Si-C bond breaking by acid hydrolysis (H$_{3}$O⁺, aqueous) in the Si(NH$_{2}$)$_{3}$-CH$_{2}$SiH$_{3}$ cluster model of SiCN (associative attack at 1 molar etchant, with 3 more water molecules included explicitly) was studied in ωB97M-V/SMD//B3LYP-D4 (remark: this method missed its lab check), where its electronic energy of the reactant complex relative to the separated reactants equals -94.5 kJ/mol, its electronic energy of the first transition state relative to the separated reactants (Si-O forms and 2 H transfers) equals -35.8 kJ/mol, its electronic energy of the first intermediate relative to the separated reactants (adduct) equals -174.2 kJ/mol, its electronic energy of the second transition state relative to the separated reactants (Si-O forms and 2 H transfers) equals -90.7 kJ/mol, its electronic energy of the second intermediate relative to the separated reactants (adduct) equals -183.2 kJ/mol and its electronic energy of the third transition state relative to the separated reactants (Si-C breaks and H transfer) equals -29.5 kJ/mol. the reaction Ru(dmbd)(CO)3(g) + 17/2 O2(g) → Ru(s) + 6 CO2(g) + 3 CO(g) + 5 H2O(g) (dmbd: 2,3-dimethylbutadiene) was studied in CCSD(T) with measured sublimation enthalpies, where its reaction enthalpy at 298 K equals -35.91 eV. Within PBEsol, TiO$_{2}$ in its anatase form ((100) film at +1% biaxial strain, space group Imma, the ideal anatase cell's axes, single domain at 0 K and fixed strain) (remark: the same calculation in r2SCAN+rVV10 missed its lab check) is found to have a mean static permittivity of 55.3, a static permittivity normal to the film of 56.7, a static permittivity along a of 56.7, a static permittivity along b of 78.9 and a static permittivity along c of 30.4. Within B2GP-PLYP-D3(BJ)//ωB97X-D3(BJ), the gas-phase dissociative ionization e⁻ + CH2(SiMe3)2 → (CH3)3SiCH2Si(CH2)(CH3)2⁺ (rearranged) + H + 2 e⁻ (parent molecule: bis(trimethylsilyl)methane) (remark: not checked against measurements) is found to have a thermochemical threshold energy at 0 K of 10.03 eV. the bimolecular oxidative-addition reaction between PtCl₂(CO)₂(g) and CH₃OH(g) producing PtH(CH₃O)Cl₂(CO)₂(g) was studied in r2SCAN-D4//ωB97X-D3(BJ) (remark: the same calculation in ωB97M-V missed its lab check on activation energies), where its activation enthalpy at 298 K (from separated reactants, singlet path) equals 233.9 kJ/mol. O trapped at a vacancy of B in TiB$_{2}$ in P6/mmm, No. 191 (O in 1-fold B coordination) was studied in r2SCAN, where its vibrational energy ħω of O in the fixed host (lowest of three modes) equals 43 meV, its vibrational energy ħω of O in the fixed host (middle of three modes) equals 56 meV and its vibrational energy ħω of O in the fixed host (highest of three modes) equals 93 meV. Slip by 1/6[11-2] on (111) in Ag in Fm-3m (under 3% tensile strain along the plane's normal, counting the work against that constant stress) was studied in LDA on r2SCAN geometries (remark: not checked against measurements), where its unstable stacking fault energy (relaxed only along the normal) equals 103 mJ/m² and its fault energy after the whole slip (relaxed only along the normal) equals 19.3 mJ/m². Within RPBE//rev-vdW-DF2, the reaction MoCpCl2* → MoCl2* + (Cp)* on Mo(110) (remark: this method puts whole depositions too far uphill) is found to have a reaction energy (each species adsorbed separately) of -0.43 eV. Within scalar-relativistic r2SCAN, a pair of neutral Mo and Cs atoms in vacuum (most stable electronic state found within the spin-unrestricted approach) is found to have an expectation value of S² (0.8 Å apart) of 0.76, an expectation value of S² (0.9 Å apart) of 0.77, an expectation value of S² (1 Å apart) of 0.76, an expectation value of S² (1.1 Å apart) of 0.76, an expectation value of S² (1.2 Å apart) of 3.76 and an expectation value of S² (1.3 Å apart) of 3.76. The reaction [C4H10O3P]* + Ru(dmbd)(CO)3 → [C4H10O3P]Ru(dmbd)(CO)2* + CO (Ru(dmbd)(CO)3 = tricarbonyl(2,3-dimethylbutadiene)ruthenium) at a full inhibitor layer of butylphosphonic acid (bound by BuPO3H2 + OH* → PC4H10O3* + H2O; 3.4 per nm²), less one molecule per cell, on amorphous SiO$_{2}$ with 4.1 OH/nm² (surface cell area 1.45 nm², p = 10 Pa) was studied in transition-state theory on optB88-vdW//r2SCAN+rVV10 (remark: not checked against measurements; one patch of a glass that a learned potential made; the reference layer relaxed to a lower form; the slab has a lower form; with estimated vibrations), where its Arrhenius activation energy of desorption of the gaseous product (250 °C) equals 0.25 eV and its log10 of the rate constant of desorption of the gaseous product in s⁻¹ (250 °C) equals 10.7. Within ωB97M-V//ωB97X-D3(BJ), the gas-phase dissociative ionization e⁻ + NbO(OMe)2 → Nb(OMe)2⁺ + O + 2 e⁻ (remark: not checked against measurements; unsure, as CCSD(T) disagrees) is found to have a thermochemical threshold energy at 0 K of 13.71 eV. Ru(dmbd)(CO)$_{2}$(g) + HCl(g) → RuH(dmbd)Cl(CO)$_{2}$(g) (oxidative addition) (dmbd: 2,3-dimethylbutadiene) was studied in ωB97X-D3(BJ), where its transition-state entropy at 298 K and 1 bar (relative to the separated reactants, singlet path, step 2 of 2) equals -152.8 J/(mol K) and its zero-point contribution to the transition-state enthalpy (relative to the separated reactants, singlet path, step 2 of 2) equals 1.6 kJ/mol.